Relaxed structures from a DFT study of these cases:
- Au on Si's site with added H near the interface of Si4O5N2 on Si(001)
- Au on Si's site near the interface of Si4O5N2 on Si(001)

They can include metastable forms and reference structures, such as a clean host or a free molecule. Learned potentials proposed many of the starting structures, and made any amorphous part.

A periodic cell (AuH7N22O54Si153, charge -1, net moment 1 μB), relaxed in r2SCAN:
237
Lattice="11.5491 0 0 0 11.5491 0 -0.5436 -0.5228 28.8671" pbc="T T T"
O 10.908 7.292 0.156
O 0.39 11.349 0.286
O 3.297 11.321 0.309
Si 10.295 11.418 0.489
Si 9.293 3.841 0.562
O 5.139 6.022 0.579
Si 4.564 7.534 0.641
Si 4.939 11.249 0.618
Si 2.191 3.559 0.654
Si 5.192 3.282 0.825
Si 9.463 7.448 0.997
Si 2.264 7.589 1.003
Si 1.84 11.35 1.109
Si 9.553 1.786 1.8
O 5.547 8.07 1.824
Si 5.464 5.238 2.028
Si 1.784 5.527 2.012
Si 9.543 9.58 1.951
Si 5.476 1.452 2.126
Si 1.83 1.824 2.223
Si 9.369 5.515 2.218
Si 5.524 9.66 2.279
Si 1.81 9.422 2.368
Si 7.574 1.716 3.251
Si 11.345 1.854 3.401
Si 7.379 5.606 3.403
Si 11.395 5.559 3.415
Si 7.606 9.65 3.381
Si 3.64 5.558 3.495
Si 11.33 9.454 3.504
Si 3.687 1.718 3.624
Si 3.679 9.562 3.731
Si 7.48 3.648 4.714
Si 7.487 7.607 4.695
Si 7.571 -0.069 4.81
Si 11.369 3.703 4.841
Si 11.345 7.497 4.802
Si 11.352 11.445 4.776
Si 3.687 3.683 4.904
Si 3.687 7.508 4.867
Si 3.63 11.442 5.046
Si 9.399 3.703 6.131
Si 9.396 7.529 6.124
Si 9.464 -0.108 6.184
Si 1.732 3.68 6.223
Si 5.633 3.669 6.202
Si 1.723 7.53 6.179
Si 5.63 7.551 6.177
Si 1.655 11.431 6.249
Si 5.647 11.422 6.216
Si 9.44 1.808 7.541
Si 5.638 5.619 7.543
Si 9.403 5.62 7.52
Si 1.695 9.469 7.53
Si 5.604 9.476 7.545
Si 9.43 9.473 7.499
Si 1.708 1.782 7.603
Si 5.614 1.768 7.583
Si 1.73 5.622 7.569
Si 3.667 1.755 8.909
Si 7.533 1.771 8.922
Si 11.338 1.789 8.935
Si 3.685 5.627 8.905
Si 7.526 5.627 8.937
Si 11.332 5.619 8.908
Si 3.636 9.49 8.866
Si 7.526 9.483 8.904
Si 11.339 9.477 8.895
Si 3.642 7.583 10.246
Si 3.642 -0.163 10.267
Si 11.347 -0.15 10.277
Si 7.523 -0.149 10.289
Si -0.182 3.693 10.291
Si 3.675 3.675 10.258
Si 7.514 3.684 10.271
Si 7.512 7.573 10.277
Si 11.347 7.566 10.254
Si 1.724 -0.182 11.643
Si 5.569 -0.148 11.62
Si 9.43 3.639 11.617
Si 1.764 3.653 11.643
Si 5.59 3.703 11.629
Si 1.713 7.545 11.628
Si 9.442 7.596 11.629
Si 5.561 7.667 11.609
Si 9.442 -0.172 11.67
Si 9.465 5.604 12.853
Si 5.51 5.705 12.869
Si 1.747 1.729 13.047
Si 9.447 1.742 13.045
Si 5.576 1.76 12.994
Si 1.755 5.585 12.972
Si 1.807 9.456 12.999
Si 9.425 9.483 13.082
Si 5.565 9.56 13.051
Si 7.498 5.765 14.058
Si -0.22 5.42 14.253
Si -0.181 1.681 14.437
Si 7.488 1.719 14.37
Si 3.692 1.84 14.414
Si 3.677 5.67 14.355
Si -0.134 9.387 14.355
Au 3.607 9.438 14.542
Si 7.496 9.618 14.493
Si 7.327 3.838 15.302
Si -0.114 7.347 15.53
Si 7.484 7.546 15.602
Si -0.161 -0.283 15.791
Si -0.268 3.58 15.836
Si 3.608 3.794 15.752
H 4.562 10.094 15.815
Si 3.798 0.051 15.89
Si 3.697 7.439 15.918
Si 7.617 -0.013 16.05
Si 9.071 3.851 16.761
Si 5.628 4.42 16.818
Si 9.474 7.089 16.753
Si 1.76 0.147 17.031
H 1.693 1.647 17.04
Si 1.683 6.821 16.951
Si 5.733 6.764 16.965
Si 1.687 4.338 17.077
Si 5.603 0.053 17.366
N 9.292 5.43 17.404
Si 9.699 -0.05 17.457
O 8.328 2.784 17.844
O 5.382 10.175 18.233
O 1.358 7.802 18.252
O 6.056 3.975 18.385
N 9.764 7.638 18.402
O 10.266 1.105 18.523
N 5.701 1.378 18.532
O 6.276 6.961 18.518
O 9.468 10.242 18.466
O 1.988 3.67 18.564
Si 6.93 2.641 18.678
Si 9.704 6.013 18.934
Si 1.857 -0.055 19.371
Si 9.384 8.936 19.413
O 11.134 5.452 19.462
O 3.42 8.685 19.549
Si 4.436 9.958 19.555
N 3.57 -0.085 19.653
Si 1.814 8.367 19.684
Si 4.555 1.335 19.848
Si 7.136 7.061 19.881
Si 10.874 1.311 20.031
N 1.052 1.475 19.975
Si 1.925 3.029 20.05
N 7.798 8.668 20.015
N 8.491 5.926 20.121
N 1.193 9.985 20.06
O 7.421 2.367 20.192
N 3.485 2.534 20.617
O 1.37 7.102 20.702
O 7.551 -0.291 20.827
Si 0.45 5.706 20.816
O 10.373 9.017 20.758
O 5.411 9.703 20.824
O 10.601 -0.015 20.911
O 10.154 2.491 20.891
H 6.159 6.837 20.948
O 1.322 4.295 20.983
Si 7.016 9.747 21.069
Si -0.102 10.186 21.174
Si 7.053 1.195 21.279
N 5.373 1.172 21.41
Si 9.017 5.642 21.722
N 10.75 5.869 22.029
H 2.903 0.528 22.125
Si 3.874 1.624 22.113
O 8.637 4.152 22.228
Si 9.267 2.668 22.261
O 8.024 1.638 22.498
O 8.102 6.681 22.568
O 7.321 9.267 22.605
O 0.534 10.369 22.672
Si 7.231 7.811 23.311
O 5.641 7.423 23.365
O 10.206 2.457 23.554
O 3.924 2.069 23.685
H 1.273 4.75 23.722
Si 10.956 6.16 23.714
O 10.791 7.746 24.066
Si 1.005 10.887 24.16
H 7.072 4.381 24.329
N 0.859 5.463 24.308
O 3.224 8.087 24.332
O 2.512 -0.073 24.384
O 9.651 5.532 24.468
O 0.056 0.552 24.634
Si 4.706 7.511 24.682
Si 3.57 1.04 24.934
Si 10.491 1.674 24.933
N 7.832 7.748 24.918
N 0.874 9.48 25.124
N 7.106 4.949 25.164
Si 8.381 6.085 25.314
Si 10.9 8.754 25.336
O 4.911 0.273 25.424
O 4.597 6.026 25.368
O 9.786 9.918 25.423
Si 2.194 8.5 25.539
O 9.204 0.928 25.582
N 5.375 8.621 25.815
O 10.999 2.785 25.978
Si 1.346 5.548 25.961
Si 7.056 8.832 26.029
N 7.269 10.556 26.016
O 3.02 1.938 26.163
Si 5.729 5.142 26.161
O 1.811 7.076 26.217
Si 8.897 11.023 26.229
O 2.473 4.467 26.389
O 2.956 9.382 26.647
Si 5.93 -0.081 26.653
O 10.875 7.915 26.714
N 5.091 3.67 26.789
N 8.863 6.155 26.941
Si 3.397 3.287 27.019
N 0.001 5.257 27.004
Si 4.45 9.102 27.166
O 6.489 1.298 27.301
Si -0.397 3.618 27.346
O 6.288 6.034 27.41
Si 10.453 6.511 27.42
O 7.448 8.383 27.547
O 9.224 11.021 27.821
Si 6.074 2.753 27.925
Si 7.62 6.796 27.944
N 5.097 10.537 27.877
O 0.722 2.833 28.195
O 4.368 7.884 28.207
O 9.887 3.598 28.319
O 7.429 3.449 28.465
H 1.202 7.31 28.515
N 3.186 2.993 28.733

A periodic cell (AuH7N22O54Si153, charge -1, net moment 1 μB), relaxed in r2SCAN:
237
Lattice="11.5491 0 0 0 11.5491 0 -0.5436 -0.5228 28.8671" pbc="T T T"
O 10.906 7.298 0.169
O 3.293 11.323 0.312
O 0.386 11.351 0.291
Si 10.292 11.42 0.496
Si 9.291 3.845 0.57
O 5.131 6.025 0.584
Si 4.558 7.537 0.647
Si 4.934 11.252 0.622
Si 2.188 3.561 0.656
Si 5.191 3.284 0.831
Si 9.46 7.452 1.009
Si 2.26 7.594 1.011
Si 1.836 11.352 1.113
Si 9.55 1.789 1.805
O 5.543 8.074 1.829
Si 5.459 5.242 2.032
Si 1.78 5.53 2.015
Si 9.539 9.586 1.959
Si 5.471 1.453 2.13
Si 1.826 1.826 2.226
Si 9.364 5.518 2.227
Si 5.52 9.664 2.284
Si 1.805 9.428 2.376
Si 7.567 1.717 3.252
Si 11.342 1.858 3.404
Si 7.372 5.61 3.407
Si 11.392 5.563 3.42
Si 7.6 9.656 3.386
Si 3.635 5.561 3.5
Si 11.325 9.461 3.511
Si 3.683 1.722 3.627
Si 3.675 9.567 3.738
Si 7.47 3.648 4.711
Si 7.48 7.612 4.698
Si 7.565 -0.062 4.814
Si 11.364 3.705 4.844
Si 11.34 7.502 4.806
Si 11.347 11.453 4.782
Si 3.682 3.686 4.907
Si 3.682 7.513 4.871
Si 3.625 11.448 5.052
Si 9.388 3.701 6.123
Si 9.388 7.535 6.126
Si 9.457 -0.098 6.188
Si 1.728 3.683 6.226
Si 5.627 3.672 6.205
Si 1.718 7.535 6.183
Si 5.624 7.557 6.181
Si 5.642 11.43 6.222
Si 1.65 -0.11 6.255
Si 9.431 1.817 7.547
Si 5.632 5.623 7.544
Si 9.389 5.614 7.505
Si 1.689 9.475 7.533
Si 5.599 9.482 7.55
Si 9.421 9.483 7.498
Si 1.703 1.79 7.611
Si 5.608 1.775 7.591
Si 1.725 5.626 7.569
Si 3.661 1.762 8.92
Si 7.526 1.783 8.933
Si 11.33 1.798 8.94
Si 3.681 5.633 8.907
Si 7.522 5.631 8.933
Si 11.313 5.61 8.887
Si 3.63 9.499 8.869
Si 7.521 9.495 8.907
Si 11.328 9.485 8.892
Si 3.638 7.592 10.245
Si 11.315 7.554 10.218
Si 3.636 -0.158 10.276
Si 7.516 -0.137 10.299
Si 11.339 -0.141 10.278
Si -0.191 3.703 10.297
Si 3.667 3.686 10.267
Si 7.503 3.699 10.282
Si 7.511 7.578 10.268
Si 1.715 -0.177 11.645
Si 5.563 -0.12 11.631
Si 9.421 3.643 11.624
Si 5.578 3.721 11.645
Si 1.673 7.528 11.573
Si 9.437 7.598 11.626
Si 5.57 7.695 11.599
Si 9.438 -0.172 11.677
Si 1.758 3.657 11.653
Si 9.457 5.611 12.858
Si 5.515 5.745 12.865
Si 1.758 9.412 12.931
Si 9.435 1.744 13.049
Si 5.545 1.786 13.017
Si 1.727 5.609 12.961
Si 1.745 1.736 13.06
Si 9.435 9.477 13.089
Si 5.609 9.578 13.052
Si 7.492 5.773 14.07
Si -0.232 5.423 14.265
Si 3.661 5.787 14.327
Au 3.618 9.788 14.338
Si -0.191 1.675 14.436
Si 7.473 1.714 14.374
Si -0.124 9.392 14.356
Si 3.667 1.898 14.456
Si 7.516 9.63 14.5
Si 7.32 3.837 15.299
Si -0.127 7.353 15.537
Si 7.492 7.559 15.608
Si 3.574 3.893 15.73
Si -0.141 -0.279 15.804
Si -0.288 3.572 15.836
Si 3.806 0.057 15.863
H 3.569 8.838 16.036
Si 7.618 -0.016 16.06
Si 3.686 7.318 16.143
Si 9.057 3.849 16.769
Si 5.62 4.412 16.812
Si 9.469 7.083 16.775
Si 1.776 0.223 17.028
Si 5.798 6.74 17.009
Si 1.592 6.778 17.034
H 1.571 1.708 17.09
Si 1.647 4.327 17.094
Si 5.585 0.009 17.341
N 9.29 5.423 17.424
Si 9.705 -0.054 17.459
O 8.312 2.772 17.839
O 5.358 10.134 18.217
O 1.293 7.81 18.294
O 6.026 3.937 18.372
N 9.759 7.631 18.421
O 10.262 1.105 18.529
N 5.698 1.335 18.527
O 9.474 10.236 18.471
O 1.985 3.672 18.574
O 6.313 6.927 18.558
Si 6.913 2.608 18.669
Si 9.708 6.006 18.954
Si 1.852 -0.051 19.367
Si 9.389 8.937 19.426
O 11.143 5.453 19.479
O 3.403 8.668 19.547
Si 4.425 9.94 19.55
N 3.564 -0.104 19.66
Si 1.796 8.372 19.714
Si 4.554 1.311 19.844
Si 7.16 7.054 19.924
Si 10.869 1.314 20.036
N 1.047 1.478 19.99
N 7.807 8.664 20.034
Si 1.925 3.023 20.059
N 8.505 5.917 20.149
N 1.189 9.992 20.076
O 7.407 2.358 20.187
N 3.488 2.521 20.612
O 1.372 7.1 20.733
O 7.548 -0.298 20.832
Si 0.456 5.701 20.838
O 10.377 9.019 20.771
O 5.407 9.686 20.815
O 10.59 -0.009 20.919
O 10.144 2.496 20.894
O 1.33 4.291 20.995
H 6.173 6.836 20.983
Si 7.01 9.743 21.077
Si -0.107 10.197 21.188
Si 7.047 1.189 21.278
N 5.369 1.155 21.411
Si 9.026 5.634 21.75
H 2.896 0.526 22.129
Si 3.873 1.616 22.111
N 10.756 5.86 22.051
Si 9.263 2.662 22.268
O 8.634 4.148 22.253
O 8.017 1.635 22.497
O 8.112 6.683 22.586
O 7.309 9.265 22.615
O 0.525 10.382 22.687
Si 7.23 7.81 23.325
O 5.642 7.416 23.377
O 10.206 2.444 23.557
O 3.927 2.066 23.682
H 1.277 4.749 23.741
Si 10.961 6.159 23.733
O 10.794 7.745 24.079
Si 1.004 10.893 24.174
H 7.075 4.382 24.342
N 0.864 5.464 24.325
O 3.223 8.086 24.341
O 2.513 -0.07 24.391
O 9.654 5.532 24.485
O 0.06 0.557 24.661
Si 4.705 7.51 24.692
Si 3.571 1.044 24.936
Si 10.488 1.676 24.945
N 7.833 7.75 24.93
N 0.874 9.483 25.133
N 7.107 4.952 25.176
Si 8.382 6.088 25.327
Si 10.9 8.758 25.347
O 4.911 0.278 25.43
O 4.595 6.026 25.38
O 9.785 9.921 25.43
Si 2.194 8.504 25.547
O 9.201 0.93 25.591
N 5.374 8.621 25.822
O 10.986 2.797 25.984
Si 1.348 5.554 25.978
Si 7.055 8.835 26.038
N 7.267 10.557 26.023
O 3.02 1.946 26.162
Si 5.729 5.144 26.172
O 1.812 7.082 26.23
Si 8.895 11.025 26.236
O 2.476 4.473 26.404
Si 5.929 -0.078 26.66
O 10.874 7.921 26.726
O 2.957 9.39 26.651
N 5.092 3.672 26.797
Si 3.398 3.289 27.027
N 0.001 5.264 27.018
N 8.863 6.16 26.954
Si 4.449 9.105 27.172
O 6.489 1.299 27.309
Si -0.4 3.624 27.355
O 6.287 6.037 27.421
Si 10.452 6.517 27.433
O 7.445 8.387 27.558
O 9.22 11.022 27.828
Si 6.074 2.754 27.933
N 5.096 10.539 27.883
Si 7.618 6.8 27.956
O 0.722 2.834 28.195
O 4.363 7.887 28.213
O 9.889 3.606 28.333
O 7.43 3.452 28.469
H 1.197 7.321 28.525
N 3.185 2.992 28.738

A periodic cell (AuH7N22O54Si153), relaxed in r2SCAN:
237
Lattice="11.5491 0 0 0 11.5491 0 -0.5436 -0.5228 28.8671" pbc="T T T"
O 10.902 7.294 0.17
O 0.381 11.344 0.29
O 3.288 11.319 0.312
Si 10.286 11.417 0.487
Si 9.286 3.843 0.568
O 5.129 6.018 0.581
Si 4.553 7.529 0.643
Si 4.93 11.245 0.618
Si 2.186 3.555 0.657
Si 5.19 3.278 0.828
Si 9.454 7.446 1.003
Si 2.253 7.585 1.004
Si 1.831 11.346 1.108
Si 9.542 1.783 1.798
O 5.529 8.063 1.835
Si 9.531 9.58 1.949
Si 5.453 5.235 2.027
Si 1.771 5.524 2.013
Si 5.465 1.446 2.127
Si 1.818 1.819 2.224
Si 9.356 5.514 2.224
Si 5.51 9.656 2.279
Si 1.798 9.418 2.368
Si 7.561 1.709 3.244
Si 11.331 1.848 3.397
Si 7.364 5.606 3.401
Si 11.38 5.553 3.417
Si 7.593 9.648 3.375
Si 3.627 5.554 3.494
Si 11.316 9.45 3.5
Si 3.675 1.713 3.621
Si 3.665 9.558 3.731
Si 7.459 3.642 4.698
Si 7.47 7.607 4.688
Si 7.555 -0.072 4.803
Si 11.346 3.693 4.84
Si 11.328 7.493 4.798
Si 11.336 11.44 4.772
Si 3.67 3.677 4.899
Si 3.672 7.504 4.863
Si 3.615 11.439 5.044
Si 9.366 3.691 6.119
Si 9.375 7.523 6.116
Si 1.713 3.671 6.213
Si 5.618 3.664 6.191
Si 1.706 7.523 6.172
Si 5.615 7.547 6.17
Si 1.638 11.426 6.242
Si 5.633 11.419 6.209
Si 9.445 11.435 6.177
Si 9.402 1.798 7.535
Si 5.622 5.612 7.53
Si 9.375 5.607 7.5
Si 1.675 9.463 7.52
Si 5.588 9.472 7.536
Si 9.407 9.468 7.489
Si 1.686 1.776 7.594
Si 5.597 1.765 7.573
Si 1.709 5.612 7.555
Si 3.65 1.76 8.892
Si 7.499 1.751 8.935
Si 11.304 1.802 8.91
Si 3.669 5.61 8.883
Si 7.506 5.608 8.927
Si 11.302 5.603 8.88
Si 3.619 9.483 8.851
Si 7.504 9.474 8.901
Si 11.316 9.474 8.879
Si 3.617 -0.162 10.24
Si 11.287 -0.135 10.234
Si 11.308 7.548 10.214
Si 3.62 7.567 10.212
Si 7.479 -0.178 10.313
Si 3.663 3.67 10.252
Si 7.503 3.671 10.271
Si 11.35 3.695 10.281
Si 7.508 7.557 10.26
Si 1.669 -0.094 11.566
Si 9.421 3.638 11.615
Si 1.752 3.679 11.631
Si 5.581 3.671 11.624
Si 1.678 7.528 11.566
Si 5.541 7.597 11.574
Si 9.428 7.586 11.626
Si 5.499 -0.175 11.654
Si 9.414 -0.166 11.674
Si 1.722 9.51 12.808
Si 9.47 5.6 12.855
Si 5.521 5.662 12.87
Si 5.562 1.742 13.013
Si 9.436 1.747 13.049
Si 1.72 1.762 13.038
Si 1.759 5.606 12.972
Si 5.543 9.462 13.029
Si 9.405 9.482 13.072
Si 7.507 5.745 14.063
Si -0.212 5.436 14.255
Au 3.505 9.036 14.284
Si -0.19 1.707 14.441
Si 7.484 1.706 14.38
Si 3.663 1.85 14.406
Si 3.696 5.66 14.356
Si -0.119 9.409 14.363
Si 7.463 9.599 14.54
Si 7.356 3.82 15.317
Si -0.078 7.366 15.528
Si 7.533 7.52 15.61
H 4.005 10.349 15.574
Si -0.161 -0.257 15.794
Si -0.247 3.609 15.85
Si 3.625 3.793 15.757
Si 3.753 0.21 16.032
Si 3.841 7.389 15.972
Si 7.613 -0.013 16.069
Si 9.097 3.858 16.786
Si 5.659 4.387 16.833
Si 9.521 7.097 16.776
Si 5.831 6.714 17.004
Si 1.729 6.875 16.951
Si 1.695 0.251 17.094
H 1.497 1.734 17.111
Si 1.725 4.357 17.093
Si 5.619 0.059 17.404
N 9.319 5.441 17.418
Si 9.708 -0.041 17.479
O 8.357 2.794 17.871
O 1.389 7.846 18.245
O 5.373 10.166 18.223
O 6.071 3.957 18.403
N 9.789 7.646 18.421
O 10.29 1.112 18.535
O 9.482 10.244 18.473
N 5.741 1.37 18.571
O 2.009 3.701 18.583
O 6.32 6.945 18.552
Si 6.963 2.637 18.713
Si 9.725 6.019 18.957
Si 1.867 -0.029 19.415
Si 9.403 8.944 19.433
O 11.158 5.46 19.473
O 3.434 8.693 19.567
Si 4.446 9.966 19.567
N 3.585 -0.073 19.661
Si 1.828 8.389 19.7
Si 4.577 1.342 19.876
Si 7.167 7.065 19.924
N 1.066 1.503 20.012
N 7.818 8.677 20.033
Si 10.887 1.329 20.053
Si 1.947 3.052 20.074
N 8.515 5.929 20.142
N 1.208 10.003 20.082
O 7.445 2.377 20.227
N 3.508 2.546 20.631
O 1.377 7.12 20.699
O 7.57 -0.281 20.847
Si 0.465 5.72 20.835
O 10.391 9.028 20.772
O 5.431 9.719 20.825
O 10.612 -0.004 20.919
O 10.157 2.506 20.903
O 1.347 4.316 21.001
H 6.175 6.846 20.976
Si 7.034 9.758 21.09
Si -0.091 10.2 21.197
Si 7.07 1.201 21.312
N 5.388 1.179 21.435
Si 9.036 5.647 21.748
N 10.766 5.877 22.044
H 2.915 0.542 22.134
Si 3.888 1.636 22.137
O 8.646 4.16 22.249
Si 9.279 2.677 22.283
O 8.039 1.644 22.528
O 8.114 6.696 22.573
O 7.327 9.273 22.622
O 0.539 10.385 22.691
Si 7.236 7.815 23.328
O 5.647 7.427 23.371
O 10.23 2.462 23.563
O 3.931 2.08 23.704
Si 10.967 6.164 23.734
H 1.259 4.728 23.751
O 10.802 7.749 24.081
Si 1.01 10.896 24.184
H 7.078 4.376 24.339
N 0.867 5.464 24.323
O 3.225 8.088 24.339
O 2.518 -0.067 24.392
O 9.653 5.536 24.473
O 0.064 0.559 24.663
Si 4.707 7.51 24.688
Si 10.494 1.679 24.948
N 7.837 7.747 24.931
Si 3.572 1.044 24.95
N 0.877 9.486 25.138
N 7.109 4.949 25.172
Si 8.384 6.083 25.325
O 4.913 0.277 25.435
O 4.598 6.023 25.37
Si 10.903 8.76 25.351
O 9.787 9.923 25.427
Si 2.197 8.503 25.547
O 9.2 0.932 25.581
N 5.377 8.617 25.822
O 10.984 2.797 25.993
Si 1.349 5.553 25.978
Si 7.058 8.832 26.039
N 7.268 10.555 26.022
O 3.016 1.94 26.176
Si 5.729 5.141 26.166
O 1.811 7.082 26.228
Si 8.895 11.027 26.228
O 2.475 4.472 26.405
Si 5.932 -0.081 26.662
O 10.872 7.922 26.73
O 2.961 9.386 26.653
N 5.091 3.669 26.796
Si 3.396 3.289 27.03
N 0.003 5.264 27.02
N 8.865 6.154 26.951
Si 4.452 9.1 27.172
O 6.492 1.295 27.312
Si -0.4 3.625 27.36
O 6.285 6.034 27.416
Si 10.452 6.516 27.433
O 7.447 8.383 27.559
O 9.219 11.028 27.822
Si 6.074 2.752 27.928
Si 7.616 6.795 27.949
N 5.098 10.535 27.885
O 0.72 2.831 28.199
O 4.365 7.884 28.215
O 9.892 3.61 28.343
O 7.429 3.452 28.466
H 1.191 7.312 28.518
N 3.184 2.991 28.743

A periodic cell (AuH7N22O54Si153), relaxed in r2SCAN:
237
Lattice="11.5491 0 0 0 11.5491 0 -0.5436 -0.5228 28.8671" pbc="T T T"
O 10.903 7.301 0.173
O 3.287 11.33 0.315
O 0.381 11.356 0.295
Si 10.287 11.425 0.492
Si 9.287 3.849 0.57
O 5.127 6.027 0.586
Si 4.554 7.539 0.648
Si 4.929 11.254 0.62
Si 2.185 3.562 0.657
Si 5.188 3.285 0.831
Si 9.455 7.455 1.008
Si 2.254 7.598 1.009
Si 1.831 11.358 1.114
Si 9.542 1.793 1.805
O 5.53 8.074 1.839
Si 5.453 5.243 2.032
Si 1.772 5.534 2.014
Si 9.531 9.59 1.954
Si 5.464 1.454 2.131
Si 1.818 1.831 2.23
Si 9.358 5.522 2.226
Si 5.511 9.667 2.283
Si 1.798 9.431 2.374
Si 7.56 1.721 3.249
Si 11.33 1.866 3.405
Si 7.366 5.615 3.406
Si 11.383 5.569 3.419
Si 7.593 9.661 3.381
Si 3.627 5.566 3.498
Si 11.316 9.467 3.507
Si 3.676 1.727 3.627
Si 3.666 9.573 3.737
Si 7.46 3.652 4.707
Si 7.47 7.618 4.693
Si 7.554 -0.058 4.81
Si 11.348 3.715 4.848
Si 11.328 7.509 4.802
Si 11.335 11.459 4.78
Si 3.671 3.692 4.905
Si 3.672 7.518 4.867
Si 3.614 11.454 5.051
Si 9.368 3.711 6.129
Si 9.376 7.542 6.122
Si 5.632 -0.113 6.217
Si 9.444 -0.092 6.186
Si 1.716 3.691 6.222
Si 5.618 3.679 6.2
Si 1.706 7.542 6.177
Si 5.614 7.562 6.176
Si 1.637 -0.103 6.251
Si 9.416 1.821 7.548
Si 5.619 5.63 7.539
Si 9.365 5.629 7.51
Si 1.674 9.482 7.526
Si 5.587 9.488 7.542
Si 9.407 9.489 7.495
Si 1.689 1.798 7.605
Si 5.597 1.781 7.585
Si 1.71 5.633 7.564
Si 3.649 1.777 8.907
Si 7.509 1.795 8.934
Si 11.318 1.804 8.937
Si 3.669 5.636 8.898
Si 11.296 5.607 8.879
Si 7.496 5.653 8.946
Si 3.617 9.506 8.857
Si 7.504 9.505 8.905
Si 11.315 9.489 8.886
Si 3.615 7.597 10.229
Si 11.283 7.552 10.2
Si 3.619 -0.146 10.255
Si 7.511 -0.132 10.296
Si 11.323 -0.138 10.27
Si 3.658 3.694 10.262
Si 7.497 3.713 10.281
Si 11.349 3.705 10.296
Si 7.478 7.609 10.291
Si 1.644 7.486 11.543
Si 1.705 -0.172 11.628
Si 5.54 -0.067 11.613
Si 9.414 3.649 11.625
Si 1.752 3.65 11.649
Si 5.571 3.75 11.635
Si 9.418 7.596 11.628
Si 5.509 7.719 11.628
Si 9.43 -0.161 11.678
Si 9.448 5.612 12.863
Si 5.503 5.758 12.878
Si 1.742 9.383 12.863
Si 5.556 1.825 13.011
Si 1.716 5.594 12.965
Si 1.745 1.729 13.06
Si 9.436 1.751 13.053
Si 9.427 9.481 13.074
Si 5.588 9.656 13.058
Si 7.485 5.783 14.074
Si -0.24 5.414 14.268
Si 3.649 5.777 14.333
Au 3.562 9.801 14.333
Si -0.187 1.671 14.437
Si 7.477 1.727 14.379
Si 3.681 1.906 14.443
Si -0.119 9.379 14.365
Si 7.506 9.644 14.531
Si 7.317 3.849 15.308
Si -0.13 7.339 15.543
Si 7.486 7.561 15.619
Si 3.574 3.887 15.744
Si -0.117 -0.285 15.798
Si 3.914 0.062 15.845
Si -0.292 3.562 15.843
H 3.544 8.811 16.034
Si 7.656 -0.002 16.069
Si 3.671 7.295 16.166
Si 9.058 3.852 16.776
Si 5.619 4.412 16.827
Si 9.468 7.085 16.785
Si 1.832 0.141 17.005
H 1.731 1.641 17.014
Si 5.798 6.744 17.027
Si 1.642 4.311 17.101
Si 1.577 6.761 17.05
Si 5.645 0 17.375
N 9.295 5.425 17.426
Si 9.736 -0.063 17.466
O 8.318 2.772 17.84
O 5.385 10.122 18.22
O 1.295 7.805 18.298
O 6.031 3.936 18.381
N 9.768 7.63 18.423
O 10.282 1.105 18.519
N 5.715 1.335 18.533
O 9.485 10.231 18.469
O 1.996 3.645 18.566
O 6.32 6.928 18.567
Si 6.925 2.612 18.682
Si 9.717 6.004 18.962
Si 1.875 -0.072 19.369
Si 9.4 8.934 19.433
O 11.154 5.452 19.477
O 3.416 8.659 19.534
Si 4.443 9.927 19.554
N 3.586 -0.113 19.651
Si 1.81 8.359 19.721
Si 4.568 1.304 19.855
Si 7.17 7.051 19.937
Si 10.886 1.306 20.033
N 1.066 1.456 19.966
N 7.817 8.662 20.037
Si 1.939 3.008 20.058
N 1.206 9.982 20.078
O 7.421 2.357 20.194
N 8.513 5.913 20.151
N 3.499 2.51 20.613
O 1.389 7.086 20.732
O 7.556 -0.301 20.826
Si 0.464 5.69 20.843
O 10.393 9.013 20.77
O 5.42 9.677 20.819
O 10.602 -0.02 20.906
O 10.166 2.488 20.89
O 1.334 4.274 20.985
H 6.178 6.834 20.989
Si 7.023 9.74 21.086
Si -0.092 10.191 21.193
Si 7.064 1.184 21.287
N 5.384 1.152 21.416
Si 9.034 5.63 21.756
H 2.915 0.514 22.127
Si 3.886 1.61 22.121
N 10.765 5.855 22.052
O 8.646 4.138 22.244
Si 9.284 2.658 22.268
O 8.042 1.625 22.497
O 8.114 6.682 22.58
O 7.322 9.263 22.62
O 0.537 10.386 22.686
Si 7.236 7.807 23.33
O 5.647 7.419 23.376
O 10.228 2.445 23.554
O 3.932 2.065 23.686
Si 10.966 6.157 23.738
H 1.235 4.698 23.772
O 10.802 7.742 24.081
Si 1.01 10.893 24.18
H 7.079 4.372 24.35
N 0.868 5.46 24.327
O 3.226 8.088 24.34
O 2.52 -0.072 24.39
O 9.651 5.53 24.477
O 0.068 0.558 24.665
Si 4.707 7.51 24.692
Si 3.575 1.042 24.943
Si 10.496 1.676 24.947
N 7.837 7.746 24.933
N 0.877 9.483 25.134
N 7.108 4.95 25.178
Si 8.384 6.082 25.33
O 4.916 0.28 25.433
O 4.597 6.025 25.378
Si 10.903 8.757 25.35
O 9.787 9.921 25.428
Si 2.197 8.503 25.547
O 9.204 0.931 25.583
N 5.377 8.62 25.823
O 10.985 2.802 25.985
Si 1.349 5.553 25.982
Si 7.058 8.834 26.04
N 7.269 10.557 26.023
O 3.018 1.945 26.165
Si 5.728 5.143 26.172
O 1.809 7.082 26.227
Si 8.897 11.026 26.232
O 2.474 4.472 26.408
Si 5.933 -0.078 26.663
O 10.872 7.922 26.73
O 2.959 9.388 26.652
N 5.09 3.671 26.799
Si 3.396 3.289 27.028
N 0.003 5.265 27.025
N 8.865 6.156 26.957
Si 4.452 9.105 27.173
O 6.493 1.299 27.314
Si -0.402 3.625 27.358
O 6.286 6.037 27.421
Si 10.453 6.518 27.437
O 7.448 8.386 27.56
O 9.22 11.03 27.825
Si 6.073 2.755 27.933
N 5.096 10.541 27.885
Si 7.617 6.799 27.954
O 0.717 2.831 28.199
O 4.366 7.89 28.218
O 9.887 3.606 28.336
O 7.425 3.458 28.474
H 1.191 7.327 28.523
N 3.182 2.993 28.741
